First-principles data

At the PBEsol level, Co3Mo2 (P3m1) (P = 12 GPa) shows a lattice constant a of 2.594 Å, a lattice constant c of 20.37 Å, a density of 10.32 g/cm³, a mean distance to the nearest neighbour of 2.463 Å and a mean distance from the Co site to its 12 nearest neighbours of 2.530 Å.

At the HSE06 level, arsenopyrite-type iridium pernitride (+0.5% uniaxial strain parallel to [010]) shows a lattice constant a of 4.814 Å, a lattice constant b of 4.910 Å, a lattice constant c of 4.854 Å, a density of 13.40 g/cm³, a mean distance to the nearest neighbour of 1.622 Å and a shortest distance from Ir to its first shell of neighbours of 2.040 Å.

According to PBEsol, Li2RbTlTeSe (Pm) ((001) in-plane biaxial strain of +3%) has a lattice constant a of 7.893 Å, a lattice constant b of 4.758 Å, a lattice constant c of 18.28 Å, a density of 4.937 g/cm³, a mean distance to the nearest neighbour of 2.887 Å and a shortest distance from Te to its first shell of neighbours of 2.758 Å.

At the r²SCAN level, Mg3AuRh4 (I41/amd) (P = 5 GPa) shows a lattice constant a of 6.166 Å, a lattice constant c of 12.17 Å, a density of 9.781 g/cm³, a mean distance to the nearest neighbour of 2.633 Å, a shortest distance from Au to its first shell of neighbours of 2.708 Å and a longest distance from Au to its first shell of neighbours of 3.085 Å.

At the r²SCAN level, Bi2Te3 (bismuth telluride) (R-3m) shows a lattice constant a of 4.439 Å, a lattice constant c of 29.57 Å, a density of 7.904 g/cm³, a mean distance to the nearest neighbour of 3.145 Å, a shortest distance from Bi to its first shell of neighbours of 3.113 Å and a longest distance from Bi to its first shell of neighbours of 3.413 Å. Experimentally, it has a = 4.383, c = 30.487 Å (tellurobismuthite, hexagonal axes) and a density of 7.5 g/cm³ (solid at its melting point).

According to HSE06, AlGa4In2P7 (R3m) (P = 4.5 GPa) has a lattice constant a of 3.881 Å, a lattice constant c of 66.85 Å, a density of 4.298 g/cm³, a mean distance to the nearest neighbour of 2.347 Å, a shortest distance from P to its first shell of neighbours of 2.318 Å and a longest distance from P to its first shell of neighbours of 2.505 Å.

According to r²SCAN, Cs2U2O7 (cesium diuranate) (C2/m) ((001) in-plane biaxial strain of +0.75%) has a lattice constant a of 14.68 Å, a lattice constant b of 4.369 Å, a lattice constant c of 7.511 Å, a density of 6.433 g/cm³, a mean distance to the nearest neighbour of 2.157 Å and a shortest distance from O to its first shell of neighbours of 1.848 Å.

At the r²SCAN level, Ag2W2NbTi3 (Pmm2) (P = 3 GPa) shows a lattice constant a of 3.232 Å, a lattice constant b of 6.434 Å, a lattice constant c of 6.328 Å, a density of 10.35 g/cm³, a mean distance to the nearest neighbour of 2.730 Å and a mean distance from the Ti site to its 14 nearest neighbours of 2.956 Å.

According to r2SCAN+D3(BJ), Mo2S2SeTe (P3m1) ((0001) in-plane biaxial strain of -2%) has a lattice constant a of 3.223 Å, a lattice constant c of 12.98 Å, a density of 6.576 g/cm³, a mean distance to the nearest neighbour of 2.468 Å, a shortest distance from Te to its first shell of neighbours of 2.695 Å and a longest distance from Te to its first shell of neighbours of 2.695 Å.

According to r²SCAN, SrMgSn2Se4 (Cmmm) (+3% biaxial strain in the (100) plane) has a lattice constant a of 8.264 Å, a lattice constant b of 12.26 Å, a lattice constant c of 4.337 Å, a density of 5.029 g/cm³, a mean distance to the nearest neighbour of 2.947 Å and a shortest distance from Sn to its first shell of neighbours of 2.999 Å.

According to r²SCAN, Cu5Au (Pmmn) (-0.75% uniaxial strain parallel to [001]) has a lattice constant a of 3.650 Å, a lattice constant b of 7.890 Å, a lattice constant c of 5.225 Å, a density of 11.36 g/cm³, a mean distance to the nearest neighbour of 2.538 Å and a shortest distance from Au to its first shell of neighbours of 2.597 Å.

According to r²SCAN, In2Au2Cu (P-3m1) has a lattice constant a of 4.502 Å, a lattice constant c of 5.625 Å, a density of 11.56 g/cm³ and a mean distance to the nearest neighbour of 2.767 Å.